compound; symmetry; theory; atomic volume [Å3/atom]
Fe6Ge3SiW2; I4mm; MACE-MPA-0 (machine-learned potential); 11.8